Relaxed structures from a DFT study of Zn at the Σ5 (210)[001] symmetric tilt grain boundary in bcc W

They can include metastable forms and reference structures, such as a clean host or a free molecule. Learned potentials proposed many of the starting structures, and made any amorphous part.

A periodic cell (W145Zn), relaxed in r2SCAN with the first 21 atoms held:
146
Lattice="12.676 0 0 0 7.0861 0 0 0 26.4684" pbc="T T T"
W 3.169 1.642 0
W 10.769 1.749 0.143
W 0.669 1.755 0.319
W 5.544 4.136 1.034
W 2.366 4.169 1.057
W 8.754 4.179 1.052
W 11.907 4.211 1.064
W 7.132 6.47 1.429
W 4.016 6.428 1.463
W 10.299 6.393 1.517
W 0.834 6.362 1.565
W 5.504 6.362 24.903
W 2.322 6.428 25.006
W 8.715 6.393 24.951
W 11.882 6.47 25.039
W 0.794 4.136 25.435
W 3.972 4.169 25.412
W 7.107 4.211 25.404
W 10.26 4.179 25.416
W 5.669 1.755 26.15
W 8.245 1.749 26.325
W 5.561 1.432 2.3
W 8.783 1.404 2.398
W 2.382 1.383 2.487
W 11.901 1.367 2.524
W 0.797 3.514 3.137
W 3.965 3.529 3.104
W 7.156 3.533 3.094
W 10.334 3.527 3.122
W 5.567 5.681 3.713
W 2.393 5.659 3.771
W 8.731 5.673 3.751
W 11.897 5.656 3.792
W 0.805 0.667 4.532
W 3.988 0.671 4.485
W 7.144 0.68 4.464
W 10.305 0.673 4.516
W 2.39 2.803 5.239
W 5.562 2.806 5.19
W 8.729 2.808 5.221
W 11.894 2.808 5.265
W 0.802 4.933 5.916
W 3.976 4.93 5.888
W 7.143 4.936 5.881
W 10.307 4.936 5.907
W 2.39 7.044 6.631
W 5.56 7.05 6.593
W 8.723 7.05 6.624
W 11.885 7.045 6.659
W 3.971 2.069 7.334
W 7.138 2.077 7.33
W 0.797 2.071 7.358
W 10.302 2.077 7.353
W 2.383 4.196 8.013
W 5.554 4.195 7.982
W 8.716 4.206 8.02
W 11.886 4.204 8.049
W 3.967 6.331 8.725
W 7.144 6.345 8.722
W 0.786 6.339 8.759
W 10.301 6.337 8.774
W 2.386 1.329 9.494
W 5.546 1.336 9.469
W 8.716 1.347 9.499
W 11.879 1.336 9.534
W 0.799 3.476 10.124
W 3.965 3.474 10.108
W 7.115 3.485 10.102
W 10.29 3.496 10.12
W 5.558 5.623 10.731
W 2.366 5.616 10.784
W 8.65 5.622 10.86
W 11.903 5.601 10.934
W 7.161 0.651 11.748
W 0.759 0.605 11.796
W 3.961 0.6 11.752
W 10.309 0.598 11.802
W 2.384 2.832 12.175
W 5.541 2.809 12.171
W 8.7 2.93 12.18
W 11.884 2.933 12.195
Zn 4.037 4.991 12.7
W 6.486 5.429 13.192
W 1.656 5.442 13.326
W 9.072 5.387 13.408
W 11.742 5.363 13.518
W 3.956 2.926 14.277
W 10.306 2.926 14.29
W 0.762 2.969 14.284
W 7.169 2.988 14.275
W 5.558 0.729 14.732
W 8.706 0.74 14.747
W 2.381 0.744 14.754
W 11.89 0.763 14.789
W 3.965 5.739 15.44
W 0.763 5.749 15.715
W 7.176 5.737 15.654
W 10.3 5.752 15.746
W 2.365 3.627 16.319
W 5.553 3.619 16.306
W 8.736 3.598 16.351
W 11.87 3.606 16.366
W 0.794 1.465 16.998
W 3.958 1.454 16.952
W 7.123 1.457 16.97
W 10.301 1.46 17.015
W 2.392 6.442 17.697
W 5.523 6.436 17.674
W 8.711 6.438 17.742
W 11.885 6.44 17.765
W 3.955 4.31 18.402
W 7.123 4.298 18.432
W 0.792 4.299 18.469
W 10.298 4.293 18.49
W 2.37 2.167 19.114
W 5.533 2.165 19.095
W 8.708 2.161 19.127
W 11.881 2.164 19.147
W 3.946 0.039 19.817
W 7.114 0.039 19.823
W 0.791 0.045 19.87
W 10.299 0.042 19.873
W 5.529 5.004 20.542
W 2.368 5.006 20.565
W 8.704 5.005 20.572
W 11.881 5.006 20.595
W 3.947 2.873 21.214
W 7.114 2.871 21.209
W 0.783 2.872 21.272
W 10.287 2.869 21.263
W 5.527 0.724 21.928
W 2.354 0.731 21.973
W 8.706 0.725 21.959
W 11.875 0.734 22.007
W 3.944 5.705 22.695
W 7.112 5.701 22.684
W 10.288 5.715 22.731
W 0.779 5.725 22.755
W 5.539 3.55 23.325
W 8.679 3.562 23.345
W 2.375 3.567 23.354
W 11.862 3.568 23.37
W 7.111 1.396 23.944
W 3.955 1.412 23.978
W 10.23 1.427 24.073
W 0.783 1.455 24.17

A periodic cell (W145Zn), relaxed in r2SCAN with the first 21 atoms held:
146
Lattice="12.676 0 0 0 7.0861 0 0 0 26.4684" pbc="T T T"
W 3.169 1.642 0
W 10.769 1.749 0.143
W 0.669 1.755 0.319
W 5.544 4.136 1.034
W 2.366 4.169 1.057
W 8.754 4.179 1.052
W 11.907 4.211 1.064
W 7.132 6.47 1.429
W 4.016 6.428 1.463
W 10.299 6.393 1.517
W 0.834 6.362 1.565
W 5.504 6.362 24.903
W 2.322 6.428 25.006
W 8.715 6.393 24.951
W 11.882 6.47 25.039
W 0.794 4.136 25.435
W 3.972 4.169 25.412
W 7.107 4.211 25.404
W 10.26 4.179 25.416
W 5.669 1.755 26.15
W 8.245 1.749 26.325
W 5.562 1.433 2.301
W 8.787 1.403 2.397
W 2.386 1.383 2.488
W 11.904 1.368 2.524
W 0.801 3.514 3.138
W 3.969 3.529 3.106
W 7.16 3.533 3.093
W 10.338 3.528 3.121
W 5.571 5.681 3.713
W 8.737 5.672 3.749
W 2.399 5.66 3.774
W 11.905 5.656 3.792
W 0.812 0.668 4.535
W 3.992 0.673 4.486
W 7.149 0.678 4.463
W 10.313 0.672 4.514
W 2.397 2.806 5.245
W 5.567 2.808 5.19
W 8.736 2.805 5.214
W 11.903 2.808 5.266
W 0.812 4.935 5.917
W 3.983 4.933 5.889
W 7.15 4.933 5.88
W 10.317 4.935 5.906
W 2.397 7.047 6.638
W 8.729 7.047 6.618
W 5.569 7.051 6.593
W 11.903 7.045 6.66
W 3.982 2.075 7.336
W 7.149 2.071 7.328
W 0.81 2.076 7.36
W 10.316 2.074 7.352
W 2.399 4.206 8.03
W 5.564 4.196 7.983
W 8.732 4.197 8.004
W 11.902 4.205 8.051
W 3.971 6.344 8.726
W 7.147 6.332 8.721
W 0.809 6.338 8.779
W 10.325 6.34 8.756
W 2.392 1.347 9.505
W 5.566 1.336 9.469
W 8.722 1.329 9.488
W 11.902 1.337 9.535
W 0.815 3.497 10.123
W 3.991 3.484 10.106
W 7.14 3.477 10.105
W 10.305 3.477 10.121
W 5.542 5.625 10.733
W 8.736 5.617 10.781
W 2.457 5.622 10.865
W 11.878 5.602 10.936
W 7.137 0.601 11.748
W 0.789 0.598 11.805
W 3.939 0.646 11.751
W 10.338 0.607 11.793
W 5.556 2.805 12.169
W 8.713 2.835 12.173
W 2.394 2.923 12.182
W 11.887 2.938 12.196
Zn 7.056 4.989 12.695
W 4.607 5.418 13.199
W 9.429 5.454 13.325
W 2.01 5.378 13.411
W 12.015 5.368 13.52
W 0.775 2.925 14.292
W 7.126 2.931 14.275
W 3.911 2.981 14.278
W 10.32 2.975 14.282
W 5.517 0.729 14.729
W 2.366 0.743 14.753
W 8.693 0.743 14.75
W 11.858 0.764 14.79
W 7.105 5.741 15.434
W 3.891 5.739 15.656
W 0.773 5.755 15.747
W 10.309 5.75 15.717
W 5.518 3.622 16.305
W 8.707 3.627 16.315
W 2.336 3.599 16.354
W 11.879 3.607 16.367
W 7.107 1.456 16.946
W 0.77 1.461 17.02
W 3.942 1.458 16.976
W 10.276 1.467 16.994
W 2.357 6.438 17.749
W 5.541 6.438 17.673
W 8.674 6.443 17.691
W 11.864 6.44 17.766
W 3.94 4.299 18.439
W 7.109 4.31 18.395
W 0.77 4.294 18.496
W 10.276 4.301 18.463
W 2.354 2.162 19.135
W 5.525 2.166 19.095
W 8.692 2.169 19.106
W 11.86 2.164 19.147
W 3.941 0.041 19.833
W 7.109 0.04 19.807
W 0.768 0.044 19.888
W 10.275 0.045 19.856
W 5.526 5.006 20.541
W 2.356 5.005 20.583
W 8.691 5.009 20.555
W 11.86 5.006 20.595
W 3.94 2.871 21.226
W 7.108 2.876 21.198
W 0.768 2.871 21.281
W 10.273 2.872 21.254
W 5.524 0.725 21.928
W 8.696 0.729 21.949
W 2.345 0.728 21.983
W 11.861 0.734 22.007
W 3.941 5.706 22.7
W 7.108 5.702 22.68
W 10.276 5.716 22.724
W 0.768 5.724 22.763
W 5.538 3.55 23.325
W 8.674 3.564 23.34
W 2.369 3.565 23.359
W 11.853 3.568 23.371
W 7.109 1.397 23.942
W 3.954 1.411 23.98
W 10.223 1.429 24.071
W 0.774 1.454 24.171

A periodic cell (W145Zn), relaxed in r2SCAN with the first 21 atoms held:
146
Lattice="12.676 0 0 0 7.0861 0 0 0 26.4684" pbc="T T T"
W 3.169 1.642 0
W 10.769 1.749 0.143
W 0.669 1.755 0.319
W 5.544 4.136 1.034
W 2.366 4.169 1.057
W 8.754 4.179 1.052
W 11.907 4.211 1.064
W 7.132 6.47 1.429
W 4.016 6.428 1.463
W 10.299 6.393 1.517
W 0.834 6.362 1.565
W 5.504 6.362 24.903
W 2.322 6.428 25.006
W 8.715 6.393 24.951
W 11.882 6.47 25.039
W 0.794 4.136 25.435
W 3.972 4.169 25.412
W 7.107 4.211 25.404
W 10.26 4.179 25.416
W 5.669 1.755 26.15
W 8.245 1.749 26.325
W 5.563 1.434 2.302
W 8.785 1.404 2.395
W 2.388 1.384 2.489
W 11.906 1.369 2.524
W 0.804 3.515 3.137
W 3.969 3.529 3.109
W 7.159 3.533 3.094
W 10.338 3.528 3.119
W 5.569 5.683 3.718
W 8.734 5.674 3.745
W 2.402 5.661 3.777
W 11.907 5.657 3.788
W 0.818 0.667 4.533
W 3.993 0.676 4.493
W 7.145 0.681 4.464
W 10.312 0.671 4.508
W 5.566 2.811 5.201
W 8.732 2.808 5.208
W 2.401 2.807 5.25
W 11.905 2.805 5.256
W 0.817 4.934 5.918
W 3.984 4.935 5.895
W 7.145 4.936 5.88
W 10.317 4.934 5.899
W 11.905 7.044 6.643
W 5.561 7.053 6.607
W 8.724 7.051 6.607
W 2.408 7.045 6.651
W 3.983 2.079 7.345
W 7.145 2.078 7.329
W 10.315 2.07 7.343
W 0.816 2.072 7.359
W 2.401 4.205 8.043
W 5.565 4.207 8.011
W 8.727 4.198 7.989
W 11.905 4.197 8.022
W 7.133 6.346 8.718
W 10.315 6.334 8.732
W 0.824 6.34 8.763
W 3.981 6.337 8.766
W 2.4 1.337 9.531
W 5.56 1.349 9.492
W 8.729 1.338 9.474
W 11.894 1.329 9.501
W 0.802 3.478 10.124
W 3.986 3.497 10.116
W 7.158 3.488 10.101
W 10.307 3.477 10.112
W 8.711 5.627 10.73
W 11.904 5.617 10.794
W 2.381 5.601 10.935
W 5.624 5.625 10.854
W 7.107 0.655 11.743
W 0.834 0.604 11.798
W 3.958 0.599 11.796
W 10.307 0.602 11.758
W 8.724 2.807 12.171
W 11.882 2.841 12.176
W 2.383 2.937 12.195
W 5.563 2.924 12.177
Zn 10.207 4.994 12.707
W 7.745 5.412 13.177
W 12.578 5.452 13.34
W 5.154 5.383 13.395
W 2.489 5.368 13.521
W 3.942 2.924 14.289
W 10.296 2.924 14.279
W 0.812 2.972 14.283
W 7.082 2.982 14.276
W 5.535 0.737 14.743
W 8.684 0.726 14.73
W 11.861 0.747 14.763
W 2.348 0.762 14.785
W 10.275 5.738 15.444
W 7.062 5.736 15.645
W 0.797 5.749 15.722
W 3.939 5.751 15.742
W 5.506 3.596 16.346
W 8.689 3.618 16.308
W 11.874 3.628 16.324
W 2.368 3.605 16.365
W 0.763 1.465 16.999
W 3.936 1.458 17.01
W 7.115 1.455 16.969
W 10.278 1.453 16.957
W 5.529 6.436 17.736
W 8.714 6.435 17.674
W 11.84 6.441 17.705
W 2.35 6.44 17.762
W 7.114 4.297 18.43
W 10.279 4.308 18.411
W 0.762 4.298 18.471
W 3.936 4.292 18.481
W 2.346 2.161 19.142
W 5.526 2.159 19.12
W 8.7 2.166 19.1
W 11.857 2.169 19.12
W 7.124 0.038 19.822
W 10.283 0.041 19.831
W 0.753 0.045 19.871
W 3.932 0.039 19.859
W 2.345 5.004 20.587
W 5.528 5.002 20.561
W 8.702 5.006 20.551
W 11.856 5.006 20.575
W 3.936 2.868 21.24
W 7.114 2.871 21.209
W 10.277 2.874 21.237
W 0.761 2.872 21.272
W 5.526 0.721 21.94
W 8.704 0.728 21.946
W 2.337 0.727 21.985
W 11.858 0.736 21.995
W 3.938 5.704 22.708
W 7.116 5.701 22.683
W 10.279 5.716 22.717
W 0.761 5.725 22.756
W 5.539 3.549 23.331
W 8.679 3.563 23.338
W 2.365 3.564 23.36
W 11.852 3.57 23.363
W 7.112 1.396 23.944
W 3.952 1.411 23.983
W 10.228 1.428 24.068
W 0.77 1.456 24.171

A periodic cell (W145Zn), relaxed in r2SCAN with the first 21 atoms held:
146
Lattice="12.676 0 0 0 7.0861 0 0 0 26.4684" pbc="T T T"
W 3.169 1.642 0
W 10.769 1.749 0.143
W 0.669 1.755 0.319
W 5.544 4.136 1.034
W 2.366 4.169 1.057
W 8.754 4.179 1.052
W 11.907 4.211 1.064
W 7.132 6.47 1.429
W 4.016 6.428 1.463
W 10.299 6.393 1.517
W 0.834 6.362 1.565
W 5.504 6.362 24.903
W 2.322 6.428 25.006
W 8.715 6.393 24.951
W 11.882 6.47 25.039
W 0.794 4.136 25.435
W 3.972 4.169 25.412
W 7.107 4.211 25.404
W 10.26 4.179 25.416
W 5.669 1.755 26.15
W 8.245 1.749 26.325
W 5.559 1.444 2.299
W 8.783 1.417 2.398
W 2.384 1.398 2.491
W 11.903 1.379 2.521
W 0.8 3.531 3.14
W 3.966 3.547 3.112
W 7.155 3.548 3.096
W 10.335 3.543 3.121
W 5.565 5.703 3.719
W 8.73 5.692 3.74
W 2.397 5.681 3.769
W 11.903 5.677 3.791
W 0.813 0.694 4.533
W 3.986 0.7 4.491
W 7.143 0.706 4.465
W 10.308 0.698 4.512
W 2.395 2.838 5.249
W 5.563 2.834 5.197
W 8.729 2.843 5.222
W 11.898 2.833 5.257
W 0.809 4.965 5.919
W 3.978 4.965 5.896
W 7.139 4.966 5.875
W 10.309 4.966 5.896
W 5.555 0.002 6.6
W 8.717 0.001 6.604
W 2.398 7.079 6.642
W 11.9 7.083 6.643
W 3.976 2.115 7.349
W 7.139 2.12 7.327
W 10.303 2.119 7.343
W 0.803 2.113 7.365
W 2.389 4.245 8.045
W 5.554 4.242 7.998
W 11.893 4.242 8.026
W 8.72 4.26 8.037
W 7.113 6.394 8.697
W 10.322 6.394 8.714
W 0.814 6.378 8.767
W 3.96 6.377 8.754
W 2.385 1.374 9.524
W 5.554 1.398 9.477
W 8.716 1.357 9.502
W 11.885 1.397 9.498
W 0.788 3.536 10.136
W 3.976 3.535 10.126
W 7.144 3.542 10.101
W 10.286 3.541 10.111
Zn 8.711 5.763 10.675
W 5.581 5.677 10.764
W 11.848 5.675 10.781
W 2.384 5.633 10.943
W 0.827 0.635 11.79
W 3.927 0.639 11.779
W 7.076 0.713 11.758
W 10.358 0.707 11.78
W 2.379 2.95 12.197
W 5.576 2.912 12.169
W 8.71 2.88 12.167
W 11.845 2.925 12.177
W 7.375 5.318 12.937
W 9.993 5.321 12.967
W 4.891 5.42 13.284
W 12.476 5.432 13.309
W 2.349 5.327 13.552
W 0.796 2.901 14.285
W 3.942 2.901 14.284
W 7.104 2.962 14.265
W 10.313 2.959 14.273
W 8.706 0.628 14.642
W 5.573 0.684 14.697
W 11.845 0.697 14.719
W 2.369 0.727 14.779
W 7.1 5.663 15.538
W 10.319 5.669 15.562
W 0.784 5.701 15.738
W 3.943 5.699 15.727
W 5.52 3.544 16.336
W 8.708 3.545 16.324
W 11.89 3.547 16.349
W 2.362 3.559 16.363
W 7.122 1.39 16.939
W 0.777 1.411 17.006
W 3.947 1.409 16.994
W 10.287 1.394 16.956
W 5.545 6.391 17.712
W 8.706 6.385 17.686
W 11.862 6.391 17.731
W 2.36 6.395 17.757
W 7.12 4.254 18.415
W 10.288 4.255 18.435
W 0.775 4.253 18.484
W 3.946 4.253 18.466
W 2.357 2.122 19.14
W 5.534 2.12 19.109
W 8.704 2.122 19.102
W 11.864 2.124 19.129
W 3.944 0.004 19.848
W 7.127 0 19.811
W 10.284 0.004 19.836
W 0.765 0.009 19.878
W 2.356 4.973 20.584
W 5.534 4.971 20.553
W 8.703 4.971 20.555
W 11.864 4.973 20.583
W 3.943 2.84 21.235
W 7.117 2.842 21.203
W 10.28 2.841 21.243
W 0.768 2.843 21.277
W 5.53 0.697 21.936
W 8.705 0.703 21.947
W 2.344 0.704 21.985
W 11.862 0.71 21.999
W 3.943 5.685 22.703
W 7.117 5.68 22.679
W 10.281 5.696 22.717
W 0.768 5.706 22.757
W 5.541 3.533 23.33
W 8.68 3.547 23.34
W 2.369 3.549 23.362
W 11.854 3.554 23.368
W 7.113 1.383 23.944
W 3.954 1.399 23.983
W 10.23 1.416 24.069
W 0.772 1.446 24.17

A periodic cell (W145Zn), relaxed in r2SCAN with the first 21 atoms held:
146
Lattice="12.676 0 0 0 7.0861 0 0 0 26.4684" pbc="T T T"
W 3.169 1.642 0
W 10.769 1.749 0.143
W 0.669 1.755 0.319
W 5.544 4.136 1.034
W 2.366 4.169 1.057
W 8.754 4.179 1.052
W 11.907 4.211 1.064
W 7.132 6.47 1.429
W 4.016 6.428 1.463
W 10.299 6.393 1.517
W 0.834 6.362 1.565
W 5.504 6.362 24.903
W 2.322 6.428 25.006
W 8.715 6.393 24.951
W 11.882 6.47 25.039
W 0.794 4.136 25.435
W 3.972 4.169 25.412
W 7.107 4.211 25.404
W 10.26 4.179 25.416
W 5.669 1.755 26.15
W 8.245 1.749 26.325
W 5.564 1.444 2.301
W 8.788 1.415 2.396
W 2.384 1.394 2.486
W 11.904 1.386 2.528
W 0.801 3.533 3.14
W 3.969 3.544 3.107
W 7.159 3.548 3.096
W 10.336 3.546 3.125
W 5.571 5.7 3.707
W 2.399 5.681 3.775
W 8.735 5.695 3.752
W 11.903 5.679 3.785
W 0.81 0.695 4.533
W 3.993 0.7 4.487
W 7.149 0.706 4.466
W 10.313 0.698 4.515
W 2.398 2.831 5.241
W 5.567 2.845 5.205
W 8.732 2.835 5.216
W 11.901 2.842 5.265
W 0.81 4.966 5.919
W 3.983 4.965 5.885
W 7.147 4.966 5.876
W 10.315 4.968 5.908
W 5.567 0.002 6.588
W 8.73 0.003 6.616
W 2.396 7.084 6.632
W 11.898 7.079 6.652
W 3.983 2.118 7.334
W 7.143 2.12 7.327
W 0.81 2.114 7.365
W 10.31 2.116 7.357
W 2.395 4.243 8.018
W 8.729 4.244 8.005
W 5.562 4.259 8.031
W 11.899 4.247 8.053
W 3.959 6.393 8.706
W 7.161 6.393 8.698
W 0.797 6.379 8.768
W 10.324 6.38 8.761
W 2.396 1.397 9.492
W 5.561 1.359 9.496
W 8.722 1.4 9.483
W 11.897 1.376 9.529
W 0.815 3.537 10.137
W 3.987 3.538 10.106
W 7.128 3.544 10.101
W 10.3 3.537 10.131
Zn 5.552 5.761 10.674
W 2.431 5.676 10.781
W 8.693 5.678 10.763
W 11.896 5.635 10.948
W 0.768 0.635 11.792
W 10.343 0.641 11.784
W 3.917 0.705 11.773
W 7.196 0.716 11.761
W 2.42 2.91 12.174
W 5.555 2.88 12.165
W 8.687 2.923 12.17
W 11.889 2.951 12.199
W 6.879 5.326 12.932
W 4.261 5.317 12.973
W 1.771 5.403 13.306
W 9.357 5.439 13.286
W 11.896 5.329 13.556
W 0.775 2.896 14.289
W 10.307 2.907 14.284
W 3.936 2.953 14.271
W 7.146 2.97 14.264
W 5.541 0.63 14.639
W 2.398 0.691 14.712
W 8.672 0.689 14.698
W 11.871 0.729 14.788
W 7.138 5.665 15.536
W 3.915 5.668 15.561
W 0.775 5.704 15.736
W 10.293 5.701 15.732
W 2.346 3.546 16.345
W 5.532 3.546 16.321
W 8.721 3.546 16.339
W 11.874 3.561 16.366
W 7.113 1.393 16.938
W 0.778 1.412 17.008
W 3.946 1.393 16.952
W 10.287 1.412 17
W 2.37 6.392 17.726
W 5.53 6.386 17.682
W 8.691 6.393 17.715
W 11.872 6.395 17.762
W 3.943 4.256 18.425
W 7.115 4.255 18.415
W 0.777 4.253 18.485
W 10.286 4.255 18.475
W 2.361 2.123 19.125
W 5.527 2.121 19.096
W 8.697 2.124 19.115
W 11.869 2.124 19.145
W 3.943 0.001 19.822
W 7.109 0.001 19.81
W 0.778 0.009 19.879
W 10.284 0.008 19.863
W 5.527 4.97 20.545
W 2.36 4.972 20.575
W 8.697 4.974 20.563
W 11.869 4.975 20.593
W 3.942 2.841 21.219
W 7.11 2.842 21.203
W 0.774 2.843 21.278
W 10.278 2.842 21.258
W 5.525 0.699 21.928
W 2.349 0.704 21.978
W 8.699 0.702 21.954
W 11.867 0.71 22.006
W 3.942 5.685 22.695
W 7.109 5.68 22.678
W 10.28 5.697 22.724
W 0.772 5.706 22.757
W 5.538 3.533 23.326
W 8.676 3.547 23.343
W 2.371 3.55 23.358
W 11.856 3.553 23.372
W 7.109 1.383 23.944
W 3.954 1.399 23.979
W 10.228 1.417 24.072
W 0.778 1.446 24.171

A periodic cell (W145Zn), relaxed in r2SCAN with the first 21 atoms held:
146
Lattice="12.676 0 0 0 7.0861 0 0 0 26.4684" pbc="T T T"
W 3.169 1.642 0
W 10.769 1.749 0.143
W 0.669 1.755 0.319
W 5.544 4.136 1.034
W 2.366 4.169 1.057
W 8.754 4.179 1.052
W 11.907 4.211 1.064
W 7.132 6.47 1.429
W 4.016 6.428 1.463
W 10.299 6.393 1.517
W 0.834 6.362 1.565
W 5.504 6.362 24.903
W 2.322 6.428 25.006
W 8.715 6.393 24.951
W 11.882 6.47 25.039
W 0.794 4.136 25.435
W 3.972 4.169 25.412
W 7.107 4.211 25.404
W 10.26 4.179 25.416
W 5.669 1.755 26.15
W 8.245 1.749 26.325
W 5.562 1.447 2.296
W 8.79 1.421 2.4
W 2.383 1.401 2.491
W 11.905 1.387 2.527
W 0.801 3.538 3.144
W 3.967 3.552 3.109
W 7.162 3.555 3.097
W 10.341 3.552 3.128
W 5.574 5.708 3.71
W 8.742 5.701 3.747
W 2.398 5.688 3.77
W 11.907 5.686 3.797
W 0.812 0.704 4.542
W 3.992 0.708 4.487
W 7.155 0.715 4.464
W 10.319 0.708 4.521
W 2.396 2.848 5.248
W 5.57 2.847 5.187
W 8.744 2.849 5.219
W 11.906 2.848 5.274
W 0.812 4.978 5.931
W 3.984 4.978 5.885
W 7.154 4.981 5.874
W 10.323 4.981 5.917
W 2.397 0.008 6.636
W 5.57 0.016 6.582
W 8.74 0.013 6.614
W 11.906 0.012 6.682
W 3.982 2.131 7.334
W 7.154 2.134 7.322
W 0.808 2.129 7.379
W 10.325 2.132 7.367
W 2.397 4.261 8.032
W 5.568 4.258 7.969
W 8.741 4.261 8.008
W 11.906 4.255 8.077
W 3.978 6.401 8.72
W 7.155 6.404 8.703
W 0.805 6.401 8.795
W 10.335 6.404 8.777
W 5.567 1.422 9.449
W 2.397 1.41 9.496
W 8.737 1.417 9.48
W 11.906 1.403 9.606
W 4.002 3.555 10.111
W 7.129 3.564 10.099
W 10.302 3.558 10.149
W 0.827 3.559 10.158
W 5.561 5.709 10.702
W 2.439 5.678 10.824
W 8.716 5.689 10.761
W 11.902 5.644 10.974
W 3.953 0.701 11.706
W 7.171 0.725 11.678
W 0.782 0.572 11.88
W 10.353 0.597 11.851
Zn 11.894 2.804 12.114
W 2.423 2.901 12.178
W 5.56 2.884 12.171
W 8.694 2.908 12.173
W 6.953 5.343 12.927
W 4.368 5.353 13.06
W 1.845 5.324 13.346
W 9.442 5.4 13.26
W 11.949 5.13 13.576
W 0.763 2.82 14.275
W 10.319 2.837 14.271
W 3.927 2.921 14.277
W 7.135 2.946 14.262
W 5.545 0.607 14.664
W 2.375 0.69 14.73
W 8.679 0.669 14.694
W 11.858 0.697 14.76
W 7.125 5.64 15.541
W 3.884 5.66 15.614
W 0.755 5.689 15.718
W 10.303 5.675 15.709
W 2.328 3.53 16.332
W 5.519 3.533 16.323
W 8.722 3.528 16.318
W 11.871 3.517 16.351
W 7.104 1.38 16.935
W 0.77 1.39 17.003
W 3.939 1.386 16.963
W 10.281 1.387 16.992
W 2.357 6.376 17.729
W 5.523 6.373 17.685
W 8.687 6.375 17.707
W 11.864 6.375 17.753
W 3.937 4.24 18.433
W 7.107 4.24 18.413
W 0.768 4.236 18.475
W 10.281 4.237 18.46
W 2.353 2.111 19.123
W 5.522 2.111 19.099
W 8.692 2.112 19.108
W 11.862 2.107 19.142
W 3.937 7.077 19.827
W 7.107 7.076 19.808
W 0.769 7.082 19.878
W 10.278 7.08 19.858
W 5.522 4.96 20.542
W 2.354 4.961 20.574
W 8.693 4.963 20.559
W 11.863 4.963 20.587
W 3.938 2.831 21.221
W 7.107 2.834 21.201
W 0.768 2.834 21.276
W 10.274 2.833 21.253
W 5.522 0.691 21.928
W 2.344 0.697 21.979
W 8.696 0.695 21.952
W 11.862 0.701 22.003
W 3.939 5.679 22.695
W 7.108 5.674 22.676
W 10.276 5.689 22.721
W 0.767 5.699 22.758
W 5.536 3.528 23.326
W 8.675 3.543 23.343
W 2.369 3.544 23.36
W 11.854 3.547 23.371
W 7.109 1.38 23.942
W 3.952 1.395 23.98
W 10.226 1.413 24.069
W 0.774 1.442 24.169
